First-principles data

| formula | symmetry | system | functional | remark | result |
|---|---|---|---|---|---|
| an extra Co atom in amorphous SiO2 with one OH group to six Si | - | charge +3, Fermi level at mid-gap, mean over cells' lowest sites | PBEsol on r2SCAN geometries | not checked against measurements; the glass is a bond-switching model; charge or spin leaves the guest in some cells | solution energy relative to bulk Co 8.28 eV; solution energy with a gas-phase Co atom as reference 2.46 eV |
| Ni$_3$Si | Pm$\bar{3}$m, cubic | silicon-site gallium ($\mathrm{Ga_{Si}}$), rich limits set by the pure elements or spontaneous vacancies, ignoring other compounds | RPBE on r2SCAN geometries | not checked against measurements | dissolution energy of Ga from bulk Ga (Ni-rich) -1.13 eV; dissolution energy of Ga from bulk Ga (Si-rich) 0.58 eV |
| RuTi | Pm$\bar{3}$m, cubic | ruthenium-site sodium ($\mathrm{Na_{Ru}}$), rich limits set by the pure elements or spontaneous vacancies, ignoring other compounds | PBEsol on r2SCAN geometries | not checked against measurements | dissolution energy of Na from bulk Na (Ru-rich) 4.12 eV; dissolution energy of Na from bulk Na (Ti-rich) 2.61 eV |
| IrSi | Pnma, orthorhombic | iridium-site germanium ($\mathrm{Ge_{Ir}}$), rich limits set by the pure elements or spontaneous vacancies, ignoring other compounds | r2SCAN | not checked against measurements | dissolution energy of Ge from bulk Ge (Ir-rich) 2.19 eV; dissolution energy of Ge from bulk Ge (Si-rich) 0.73 eV |
| HfC | Fm-3m | interstitial Co | PBEsol on r2SCAN geometries | not checked against measurements | solution energy of Co relative to bulk Co 5.77 eV |
| IrAl | Pm$\bar{3}$m, cubic | iridium-site osmium ($\mathrm{Os_{Ir}}$) | RPBE on r2SCAN geometries | not checked against measurements | solution energy of Os relative to bulk Os and bulk Ir 0.43 eV |
| an extra Mo atom in amorphous Y2O3 | - | charge +1, Fermi level at mid-gap, mean over cells' lowest sites | DD-PBE0 on r2SCAN geometries | not checked against measurements; a learned potential made the glass; the glass settled further in some cells | solution energy with a gas-phase Mo atom as reference -3.24 eV |
| added Pt atom in a-Ti$_{42}$Si$_8$N$_{50}$ | - | relaxed from the largest voids, mean over sites | RPBE on r2SCAN geometries | not checked against measurements; a learned potential made the glass; the glass settled further at some sites | solution energy relative to bulk Pt -0.32 eV |